{"compound": "Al3Cu2", "space_group": "#164", "system": "unsupported (10-10) film with a thickness of 1.14 nm, made, 10 atomic layers, symmetric Al termination", "method": "r2SCAN", "remark": "not checked against measurements", "formation energy per atom relative to the bulk compound at 0 K (chemical potential of excess atoms taken from aluminum metal) [eV per atom]": 0.229, "0 K surface excess energy per nominal area with a metallic Al reservoir for off-stoichiometric atoms [J m⁻²]": 1.44}
{"compound": "triniobium aluminide", "space_group": "#223", "system": "freestanding [110]-oriented nanowire, 0.46 nm in diameter,, 7-atom Al2Nb5 repeat unit", "method": "r2SCAN", "remark": "not checked against measurements; magnetic here, unlike the bulk, perhaps spuriously", "formation energy per atom relative to the bulk compound at 0 K (chemical potential of excess atoms taken from aluminum metal) [eV per atom]": 2.262, "0 K surface excess energy per nominal area with a metallic Al reservoir for off-stoichiometric atoms [J m⁻²]": 2.38}
{"compound": "tantalum nitride", "space_group": "#187", "system": "unsupported (10-10) film with a thickness of 3.05 nm, made, Ta-terminated upper face, dissimilar lower face, 24 atomic layers", "method": "PBEsol on rescaled r2SCAN geometries", "remark": "not checked against measurements", "energy per atom relative to the bulk crystal at 0 K [eV per atom]": 0.133, "excess energy normalized by the nominal surface area at 0 K [J m⁻²]": 3.04}
{"compound": "Al3Os2", "space_group": "#139", "system": "freestanding [100]-oriented nanowire, 0.75 nm in diameter,, 10-atom Al6Os4 repeat unit", "method": "r2SCAN", "remark": "not checked against measurements; magnetic here, unlike the bulk, perhaps spuriously", "energy per atom relative to the bulk crystal at 0 K [eV per atom]": 1.162, "excess energy normalized by the nominal surface area at 0 K [J m⁻²]": 2.55}